Calculated properties

At the r²SCAN level, the titanium arsenide Ti3As2 (space group Pnma, No. 62) shows a ⟨q_Bader⟩(Ti) of 1.17 e and a ⟨q_Bader⟩(As) of -1.75 e.
At the r²SCAN level, Sc5Zr (space group Amm2) shows a ⟨q_Bader⟩(Zr) of -2.26 e.
According to r2SCAN+rVV10, the potassium silver tin iodide KAgSn2I6 (space group R3, No. 146) has a ⟨q_Bader⟩(K) of 0.82 e, a ⟨q_Bader⟩(Ag) of 0.42 e, a ⟨q_Bader⟩(Sn) of 0.97 e and a ⟨q_Bader⟩(I) of -0.53 e.
At the r2SCAN+rVV10 level, the barium gold antimonide BaAu2Sb2 (space group P4/nmm, No. 129) shows a ⟨q_Bader⟩(Ba) of 1.34 e, a ⟨q_Bader⟩(Au) of -0.73 e and a ⟨q_Bader⟩(Sb) of 0.06 e.
At the r²SCAN level, NaScSi2O6 (space group C2/c, No. 15) shows a ⟨q_Bader⟩(Na) of 0.89 e, a ⟨q_Bader⟩(Sc) of 2.16 e, a ⟨q_Bader⟩(Si) of 3.33 e and a ⟨q_Bader⟩(O) of -1.62 e.
According to r2SCAN+U, the cesium copper zinc fluoride Cs3CuZn2F9 (space group C2/m, No. 12) has a ⟨q_Bader⟩(Cs) of 0.92 e, a ⟨q_Bader⟩(Cu) of 1.43 e, a ⟨q_Bader⟩(Zn) of 1.50 e and a ⟨q_Bader⟩(F) of -0.80 e.
At the r2SCAN+rVV10 level, the thallium silver osmium chloride TlAg2OsCl8 (space group P-1, No. 2) shows a ⟨q_Bader⟩(Tl) of 0.80 e, a ⟨q_Bader⟩(Ag) of 0.66 e, a ⟨q_Bader⟩(Os) of 1.61 e and a ⟨q_Bader⟩(Cl) of -0.47 e.
At the r²SCAN level, intermetallic Sc4RhPt2Zn (space group R-3m, No. 166) shows a ⟨q_Bader⟩(Sc) of 1.62 e, a ⟨q_Bader⟩(Rh) of -1.47 e, a ⟨q_Bader⟩(Pt) of -2.14 e and a ⟨q_Bader⟩(Zn) of -0.73 e.
At the r2SCAN+U level, SrLaMnSnO6 (space group P1) shows a ⟨q_Bader⟩(Sr) of 1.62 e, a ⟨q_Bader⟩(La) of 2.16 e, a ⟨q_Bader⟩(Mn) of 1.84 e, a ⟨q_Bader⟩(Sn) of 2.53 e and a ⟨q_Bader⟩(O) of -1.36 e.
At the r2SCAN+rVV10 level, the sodium thallium thorium selenide NaTl3Th2Se6 (space group C2/m, No. 12) shows a ⟨q_Bader⟩(Na) of 0.85 e, a ⟨q_Bader⟩(Tl) of 0.56 e, a ⟨q_Bader⟩(Th) of 2.21 e and a ⟨q_Bader⟩(Se) of -1.16 e.
At the r²SCAN level, La2Rh3PdSn4 (space group P-4m2) shows a ⟨q_Bader⟩(La) of 1.61 e, a ⟨q_Bader⟩(Rh) of -1.07 e, a ⟨q_Bader⟩(Pd) of -0.76 e and a ⟨q_Bader⟩(Sn) of 0.19 e.
At the r2SCAN+rVV10 level, ScI2Cl (space group C2/m, No. 12) shows a ⟨q_Bader⟩(Sc) of 1.87 e, a ⟨q_Bader⟩(I) of -0.59 e and a ⟨q_Bader⟩(Cl) of -0.70 e.
According to r2SCAN+U, the nickel scandium fluoride NiScF5 (space group C2/c, No. 15) has a ⟨q_Bader⟩(Ni) of 1.53 e, a ⟨q_Bader⟩(Sc) of 2.27 e and a ⟨q_Bader⟩(F) of -0.76 e.
At the r²SCAN level, Fe2Pd5Pt (space group Pbam) shows a ⟨q_Bader⟩(Fe) of 0.88 e, a ⟨q_Bader⟩(Pd) of -0.24 e and a ⟨q_Bader⟩(Pt) of -0.57 e.
According to r²SCAN, intermetallic Sr3Mg2Au4 (space group C2/m, No. 12) has a ⟨q_Bader⟩(Sr) of 1.38 e, a ⟨q_Bader⟩(Mg) of 1.38 e and a ⟨q_Bader⟩(Au) of -1.73 e.
At the r2SCAN+rVV10 level, intermetallic Mg2In4Bi3 (space group P-1, No. 2) shows a ⟨q_Bader⟩(Mg) of 1.46 e, a ⟨q_Bader⟩(In) of -0.10 e and a ⟨q_Bader⟩(Bi) of -0.84 e.
At the r²SCAN level, praseodymium monosilicide (space group Pnma, No. 62) shows a ⟨q_Bader⟩(Pr) of 1.25 e and a ⟨q_Bader⟩(Si) of -1.25 e.
At the r²SCAN level, intermetallic BaMgAg2 (space group R-3m, No. 166) shows a ⟨q_Bader⟩(Ba) of 1.21 e, a ⟨q_Bader⟩(Mg) of 1.32 e and a ⟨q_Bader⟩(Ag) of -1.26 e.
According to r²SCAN, intermetallic NbCrMnGa (space group F-43m, No. 216) has a ⟨q_Bader⟩(Nb) of 0.51 e, a ⟨q_Bader⟩(Cr) of 0.22 e, a ⟨q_Bader⟩(Mn) of -0.30 e and a ⟨q_Bader⟩(Ga) of -0.43 e.
According to r²SCAN, Co22B6Sb (space group Fm-3m) has a ⟨q_Bader⟩(Co) of 0.12 e, a ⟨q_Bader⟩(B) of -0.50 e and a ⟨q_Bader⟩(Sb) of 0.25 e.
According to r2SCAN+U, the silver copper gallium fluoride AgCuGaF6 (space group C2/c, No. 15) has a ⟨q_Bader⟩(Ag) of 0.85 e, a ⟨q_Bader⟩(Cu) of 1.45 e, a ⟨q_Bader⟩(Ga) of 2.19 e and a ⟨q_Bader⟩(F) of -0.75 e.
According to r²SCAN, intermetallic CaHfNi2Al4 (space group Amm2, No. 38) has a ⟨q_Bader⟩(Ca) of 1.28 e, a ⟨q_Bader⟩(Hf) of 1.36 e, a ⟨q_Bader⟩(Ni) of -3.11 e and a ⟨q_Bader⟩(Al) of 0.89 e.
According to r²SCAN, intermetallic Sr2Au3Zn5 (space group Ibam, No. 72) has a ⟨q_Bader⟩(Sr) of 1.44 e, a ⟨q_Bader⟩(Au) of -1.08 e and a ⟨q_Bader⟩(Zn) of 0.07 e.
At the r²SCAN level, the indium selenide In5Se (space group P4/mmm, No. 123) shows a ⟨q_Bader⟩(In) of 0.19 e and a ⟨q_Bader⟩(Se) of -0.95 e.
According to r²SCAN, intermetallic Mg2TiRh4Sn (space group P4/mmm, No. 123) has a ⟨q_Bader⟩(Mg) of 1.60 e, a ⟨q_Bader⟩(Ti) of 1.52 e, a ⟨q_Bader⟩(Rh) of -1.30 e and a ⟨q_Bader⟩(Sn) of 0.46 e.
At the r2SCAN+U level, the magnesium manganese oxide Mg4MnO5 (space group C2/m, No. 12) shows a ⟨q_Bader⟩(Mg) of 1.75 e, a ⟨q_Bader⟩(Mn) of 1.46 e and a ⟨q_Bader⟩(O) of -1.69 e.
At the r²SCAN level, hilgardite-1A (Ca2B5O9Cl·H2O) (space group P1, No. 1) shows a ⟨q_Bader⟩(Ca) of 1.67 e, a ⟨q_Bader⟩(H) of 0.62 e, a ⟨q_Bader⟩(B) of 2.43 e, a ⟨q_Bader⟩(O) of -1.60 e and a ⟨q_Bader⟩(Cl) of -0.79 e.
According to r²SCAN, the zirconium gallium phosphide Zr2GaP (space group Cmcm, No. 63) has a ⟨q_Bader⟩(Zr) of 1.55 e, a ⟨q_Bader⟩(Ga) of -1.28 e and a ⟨q_Bader⟩(P) of -1.82 e.
At the r2SCAN+rVV10 level, PO2 (space group P21/m) shows a ⟨q_Bader⟩(P) of 3.09 e and a ⟨q_Bader⟩(O) of -1.54 e.
According to r²SCAN, intermetallic MgPd4Sn3 (space group I4/mmm, No. 139) has a ⟨q_Bader⟩(Mg) of 1.62 e, a ⟨q_Bader⟩(Pd) of -0.73 e and a ⟨q_Bader⟩(Sn) of 0.44 e.
At the r²SCAN level, ScNbGa (space group P4/nmm) shows a ⟨q_Bader⟩(Sc) of 1.53 e, a ⟨q_Bader⟩(Nb) of 0.15 e and a ⟨q_Bader⟩(Ga) of -1.68 e.
According to r²SCAN, ordered Ba0.0625Sr0.9375 (space group P4/mmm, No. 123) has a ⟨q_Bader⟩(Ba) of 0.47 e and a ⟨q_Bader⟩(Sr) of -0.03 e.